AlIn2GaN4 (Cm) by GGA-PBE (remark: doubtful) => mean electronic relative permittivity 7.029, long-wavelength refractive index (mean over directions) 2.651
MgIn₂SnO₆ (No. 187) by MACE-MPA-0 (machine-learned potential) => elastic constant C44 54.53 GPa, Poisson's ratio (Hill average) 0.401
BaHfIr6Si4 (P6/mmm) by MACE-MPA-0 (machine-learned potential) => formation energy -0.6 eV/atom
CaO, sheet by HSE06 hybrid DFT => ionization energy 4.8 eV
3R-MoSSe (No. 160) by PET-OMat-S (machine-learned potential) (remark: doubtful: it includes the strain energy of another functional's geometry) => formation energy -0.7 eV/atom
MoSeTe (No. 186), biaxially strained by +1% in the (0001) plane by rev-vdW-DF2 => lattice constant a 3.459 Å, lattice constant c 13.47 Å, density 7.198 g/cm³, mean distance to the nearest neighbour 2.619 Å, shortest distance from Se to its first shell of neighbours 2.561 Å, longest distance from Se to its first shell of neighbours 2.561 Å
Pt₂Si (No. 194), under 3 GPa pressure by GGA-PBEsol => density of states within about 0.2 eV of the Fermi level 0.424 states/eV per atom
PtCu (P3m1), +2.25% biaxial strain in the (0001) plane, other dimensions held by RPBE => density of states within about 0.2 eV of the Fermi level 0.599 states/eV per atom
TaSe₂, 2D form by GGA-PBEsol => density of states within about 0.2 eV of the Fermi level 0.607 states/eV per atom
Pb2HfTiO6 (P4/mmm) by GGA-PBE (remark: doubtful: it includes the strain energy of another functional's geometry) => formation energy -2.5 eV/atom
CsRbCl₈ (No. 7), biaxially strained by -1.5% in the (100) plane by GGA-PBE => lattice constant b 7.460 Å, density 2.463 g/cm³, mean distance to the nearest neighbour 2.487 Å, shortest distance from Cs to its first shell of neighbours 3.498 Å
ZrVSe4 (Pc), +1.6% biaxial strain in the (001) plane, other dimensions held by DFT-LDA => net magnetic moment 0.2 μB/atom